Computed values

According to LAK, a neutral palladium-on-lithium antisite defect (PdLi) in intermetallic LiPd₂ (space group #227) (24-atom cell, Li-rich) (remark: doubtful: it includes the strain energy of another functional's geometry) has an E_f of 1.27 eV.

At the hybrid DFT (HSE06) level, the (010) face of MgHgSe₂ (magnesium mercury selenide) (space group #8) (10.7 Å film) shows a theoretical minimum direct band gap of 2.171 eV.

According to hybrid DFT (HSE06), lanthanum substituting for strontium (LaSr) in intermetallic Sr₂Au₃Al₆ (space group #157) (1 in 6) has an energy of substitution of -0.86 eV.

According to r2SCAN+D3(BJ), a (010)-oriented Ba₂Bi₂O₂Te₃ surface (space group #12) (8.7 Å film) has an electron affinity of 3.03 eV.

According to MS1, antimony substituting for gallium (SbGa) in MAX-phase Ti₂GaN (1 in 8) (remark: doubtful: it includes the strain energy of another functional's geometry) has an energy of substitution of 0.59 eV.

At the DFT-PBEsol level, nitrogen substituting for oxygen (NO) (site 3 of 3) in LiMgInO₃ (lithium magnesium indium oxide) (space group #44) (1 in 15) shows a M_tot per cell of 0.998 μ_B and a maximum spin magnetic moment on a single atom of 0.506 μ_B.

At the hybrid DFT (HSE06) level, a (001)-oriented film of Ca₄Sn₂N (calcium tin nitride) (about 7 Å thick (on the ordered crystal's own axes)) shows a theoretical E_g of 0.00 eV.

According to DFT (LDA), a neutral Se-on-Mo antisite (site 1 of 3) in NbMo3S2Se6 (space group Cm) (24-atom cell) has an average DOS within approximately ±0.4 eV of the Fermi level of 0.443 states/eV per atom.

According to hybrid DFT (HSE06), a (0001)-oriented intermetallic WMoRu₆ surface (space group #164) (8.6 Å film) (remark: doubtful: it includes the strain energy of another functional's geometry) has a specific surface energy of 2.71 J/m².

At the DFT-PBEsol level, silicon on a lattice site (SiCo) in fcc Co (1 in 27) (remark: doubtful) shows a M_tot per cell of 40.22 μ_B.

At the hybrid DFT (HSE06) level, palladium substituting for silicon (PdSi) in stannite-type Cu₂HgSiTe₄ (1 in 4) (remark: doubtful: it includes the strain energy of another functional's geometry) shows an energy of substitution of 1.15 eV.

According to DFT-PBEsol, Sr₂HgAsSb (space group #36) has a G_H of 21.79 GPa, a Young's modulus (Voigt–Reuss–Hill average) of 55.35 GPa, a polycrystalline Poisson's ratio ν (Hill average) of 0.270, a speed of sound (longitudinal, polycrystalline) of 3.308 km/s, a polycrystalline shear wave velocity of 1.857 km/s and an elastic-constant Debye temperature T_D of 197.8 K.

At the MACE-MPA-0 (machine-learned potential) level, Sc₂Co₂GeSi (space group #99) shows a bulk modulus K of 103 GPa.

According to OFR2, aluminum substituting for tin (AlSn) in L21 ZrRu₂Sn (1 in 8) has an average DOS within approximately ±0.4 eV of the Fermi level of 0.308 states/eV per atom.

According to PET-OMat-S (machine-learned potential), a free-standing 2D crystal of V₂MnBr₆ (vanadium manganese bromide) (space group #12) (1 layer) (remark: not the ground state; doubtful: it includes the strain energy of another functional's geometry) has a ΔH_f of -0.98 eV/atom.

At the MS-PBEl level, intermetallic IrNi₅ (space group #38) shows an average DOS within approximately ±0.4 eV of the Fermi level of 1.229 states/eV per atom, a spin polarization P close to the Fermi level of -43.43 % and a maximum spin magnetic moment on a single atom of 0.928 μ_B.

According to vdW-DF-C09, silicon substituting for bismuth (SiBi) in Na₂InBiI₆ (sodium indium bismuth iodide) (space group #146) (1 in 4) (remark: doubtful: it includes the strain energy of another functional's geometry) has an energy of substitution of 0.90 eV.

At the TASK level, the (010) face of Sc₂WBiO₈ (scandium tungsten bismuth oxide) (space group #65) (3.4 Å film) (remark: doubtful) shows a WF of 5.47 eV.

According to r2SCAN+D3(BJ)-ATM, cadmium substituting for zinc (CdZn) in Zn₂Sn₂PAs₃ (space group #5) (1 in 12) has a theoretical largest spacing between adjacent energy levels near the Fermi level of 0.552 eV and a theoretical electronic gap between occupied and empty levels of 0.552 eV.

According to HSEsol, a (100)-oriented intermetallic Ti₂NiAl surface (space group #139) (10.3 Å film) has an average DOS within approximately ±0.2 eV of the Fermi level of 0.585 states/eV per atom.

According to DFT (LDA), germanium substituting for oxygen (GeO) in Ca₄IrO₆ (calcium iridium oxide) (space group #167) (1 in 24) has a M_tot per cell of 1.998 μ_B and a maximum spin magnetic moment on a single atom of 0.453 μ_B.

According to hybrid DFT (HSE06), BaSrPd₂P₂ (barium strontium palladium phosphide) (space group #164) has an average DOS within approximately ±0.2 eV of the Fermi level of 0.279 states/eV per atom.

At the DFT (r2SCAN) level, the (010) face of Y₅ZrSb₆ (yttrium zirconium antimonide) (space group #12) (12.8 Å film) shows a mean nearest-neighbour distance of 3.003 Å, a slab thickness between the outermost nuclei of 11.07 Å and a separation of the closest pair of atoms of 2.938 Å.

According to N12-SX, HgVO₃ (mercury vanadium oxide) (space group #2) has a theoretical minimum direct band gap of 3.144 eV.

At the DFT-PBEsol level, a (001)-oriented film of intermetallic Ca₃Mg₂In₂ (about 10 Å thick (on the ordered crystal's own axes)) shows a WF of 2.60 eV.

According to hybrid DFT (HSE06), the (100) face of InGaAl₂P₄ (indium gallium aluminum phosphide) (space group #121) (11.1 Å film) has an ionization potential (IP) of 5.79 eV.

According to B1WC, sulfur substituting for oxygen (SO) (site 1 of 3) in Mg₂ZnO₃ (magnesium zinc oxide) (space group #40) (1 in 12) has a theoretical largest spacing between adjacent energy levels near the Fermi level of 3.146 eV and a theoretical electronic gap between occupied and empty levels of 3.146 eV.

According to optB88-vdW, the (110) face of BaCuMnSe₃ (barium copper manganese selenide) (space group #63) (3.8 Å film) has a maximum spin magnetic moment on a single atom of 3.946 μ_B.

At the hybrid DFT (HSE06) level, the (110) surface of Heusler HfNi2Al (space group Fm-3m) (6.4 Å film) shows an average DOS within approximately ±0.2 eV of the Fermi level of 0.359 states/eV per atom.

At the DFT-PBEsol level, a (101)-oriented intermetallic Y₂ScCu₃ surface (space group #123) (12.7 Å film) shows a WF of 3.40 eV.

At the DFT (LDA) level, the (010) surface of Hg3Zn2SeTe4 (space group Imm2) (6.6 Å film) shows a theoretical E_g of 0.84 eV.

At the MS1 level, the (100) face of PbTe₂ (lead telluride) (space group #140) (13.8 Å film) (remark: doubtful: it includes the strain energy of another functional's geometry) shows a specific surface energy of 0.23 J/m².